Computed values

When rhombohedral SrNiCuSi in R3m is calculated with PBEsol, the calculated bandgap is 0.00 eV.

We ran r2SCAN+rVV10 on cubic Fe7Pt in Im-3m and found that its D(E) averaged from about 0.4 eV below to about 0.4 eV above E_F is 0.523 states/eV per atom, its spin polarization near E_F is -50.96 % and its maximum site-projected spin moment is 2.951 μB.

We ran HSE06 on tetragonal TaIrRhZn in I-4m2 and found that its D(E) averaged from about 0.4 eV below to about 0.4 eV above E_F is 0.232 states/eV per atom, its Voigt–Reuss–Hill shear modulus is 109.7 GPa, its Young's modulus (Voigt–Reuss–Hill average) is 288.4 GPa, its elastic constant C11 is 343.8 GPa, its elastic constant C12 is 197.3 GPa and its elastic constant C13 is 219.2 GPa.

We ran HSE03 on Sc3BiTe2 in I4/mmm and found that its D(E) averaged from about 0.2 eV below to about 0.2 eV above E_F is 0.534 states/eV per atom.

We ran vdW-DF on the (10-10) face of trigonal LaScPd2Ga2 in P-3m1 (7.7 Å film) and found that its D(E) averaged from about 0.2 eV below to about 0.2 eV above E_F is 0.887 states/eV per atom.

When the (110) surface of Ag5Al4 in I4/mmm (12.3 Å film) is calculated with EAM (force field), the surface energy γ is 0.98 J m⁻².

When tetragonal LaZnNiGe2 in I-4m2 is calculated with BEEF-vdW, the D(E) averaged from about 0.4 eV below to about 0.4 eV above E_F is 0.340 states/eV per atom.

We ran r²SCAN on substitutional As on the Si site (As_Si) (5-fold site) in tetragonal Ca2Pt7GaSi3 in I-4m2 (1 in 6) and found that its D(E) averaged from about 0.4 eV below to about 0.4 eV above E_F is 0.307 states/eV per atom.